{"compound": "tetragonal AgGa₅S₈", "space_group": "#111", "method": "HSE06", "theoretical VBM–CBM gap [eV]": 2.33}
{"compound": "tetragonal BeCu₂GeS₄", "space_group": "#121", "method": "r²SCAN", "theoretical VBM–CBM gap [eV]": 0.69}
{"compound": "monoclinic Cs₂GeHgTe₄", "space_group": "#15", "method": "r2SCAN+rVV10", "theoretical VBM–CBM gap [eV]": 0.81}
{"compound": "orthorhombic GeMn₅O₁₂", "space_group": "#65", "method": "HSE06", "theoretical VBM–CBM gap [eV]": 1.77}
{"compound": "orthorhombic Cs₂Cu₂GeTe₄", "space_group": "#72", "method": "HSE06", "theoretical VBM–CBM gap [eV]": 1.15}
{"compound": "hexagonal PbSr₂", "space_group": "#189", "method": "HSE06", "theoretical VBM–CBM gap [eV]": 0.00}
{"compound": "monoclinic GeK₇O₈P", "space_group": "#4", "method": "HSE06", "theoretical VBM–CBM gap [eV]": 4.45}
{"compound": "LiCa7Y2BiS4F16", "space_group": "Cmcm", "method": "r2SCAN+rVV10", "theoretical VBM–CBM gap [eV]": 0.71}
{"compound": "tetragonal Ba₃Cu₂Se₈Sn₂", "space_group": "#122", "method": "HSE06", "theoretical VBM–CBM gap [eV]": 2.12}
{"compound": "Mg2ThSiN4", "space_group": "P3121", "method": "DD-RSH-CAM with spin-orbit coupling", "theoretical VBM–CBM gap [eV]": 3.91}
{"compound": "rynersonite (calcium metatantalate)", "method": "HSE06", "theoretical VBM–CBM gap [eV]": 5.15, "lab value": "CaTa2O6 (phase not stated): band gap 4.0 eV"}
{"compound": "tetragonal HfMoTe₂Zr", "space_group": "#107", "method": "r2SCAN+D4", "theoretical VBM–CBM gap [eV]": 0.00}
{"compound": "tetragonal C₅Ti₄V", "space_group": "#87", "method": "PBEsol", "theoretical VBM–CBM gap [eV]": 0.00}
{"compound": "rhombohedral B₆O₁₂Te", "space_group": "#148", "method": "r²SCAN", "theoretical VBM–CBM gap [eV]": 4.58}
{"compound": "Sn2Ta2O7", "space_group": "Fd-3m", "method": "HSE06", "theoretical VBM–CBM gap [eV]": 2.31}
{"compound": "orthorhombic ordered LuI₀.₅Br₂.₅", "space_group": "#43", "method": "DD-r2SCANH with spin-orbit coupling", "theoretical VBM–CBM gap [eV]": 5.95}
{"compound": "rhombohedral B₃F₃O₃", "space_group": "#167", "method": "HSE06", "theoretical VBM–CBM gap [eV]": 9.10}
{"compound": "triclinic BCdNaSe₃", "space_group": "#2", "method": "r2SCANh", "theoretical VBM–CBM gap [eV]": 2.72}
{"compound": "monoclinic CaPb₄Te₅", "space_group": "#12", "method": "HSE06", "theoretical VBM–CBM gap [eV]": 1.55}
{"compound": "Zr3AsSe2", "space_group": "P-6m2", "method": "r²SCAN", "theoretical VBM–CBM gap [eV]": 0.00}
{"compound": "triclinic ordered Na₂AlTa₀.₆₂₅Nb₀.₃₇₅O₅", "space_group": "#1", "method": "HSE06", "theoretical VBM–CBM gap [eV]": 3.85}
{"compound": "monoclinic BiIn₂La₂Sb₃", "space_group": "#6", "method": "r2SCAN+rVV10", "theoretical VBM–CBM gap [eV]": 0.00}
{"compound": "orthorhombic B₁₂Cr₂Ru", "space_group": "#58", "method": "r²SCAN", "theoretical VBM–CBM gap [eV]": 0.00}
{"compound": "ZrSi", "space_group": "I41/amd", "method": "r²SCAN", "theoretical VBM–CBM gap [eV]": 0.00, "lab value": "ZrSi (B27, Pnma): band gap 0 eV (metallic, no gap)"}
{"compound": "tetragonal BeMgS₂", "space_group": "#122", "method": "HSEsol", "theoretical VBM–CBM gap [eV]": 3.96}
{"compound": "hexagonal Cs₂GaLuO₄", "space_group": "#186", "method": "r2SCANh", "theoretical VBM–CBM gap [eV]": 3.89}
{"compound": "K5InSe4", "space_group": "P21/c", "method": "HSE06", "theoretical VBM–CBM gap [eV]": 2.58}
{"compound": "AgCuHgZnI6", "space_group": "C2", "method": "r2SCAN+rVV10", "theoretical VBM–CBM gap [eV]": 1.34}
{"compound": "trigonal Hf₃HgNd₃O₁₄Sb", "space_group": "#152", "method": "HSE06", "remark": "4f levels left out", "theoretical VBM–CBM gap [eV]": 4.29}
{"compound": "rhombohedral CoGeO₆Tb₂", "space_group": "#148", "method": "HSE06", "remark": "4f levels left out", "theoretical VBM–CBM gap [eV]": 4.17}
{"compound": "GeBr2", "space_group": "P42/mnm", "method": "HSE06", "theoretical VBM–CBM gap [eV]": 2.08}
{"compound": "cubic Au₂CaSc", "space_group": "#225", "method": "PBEsol", "theoretical VBM–CBM gap [eV]": 0.00}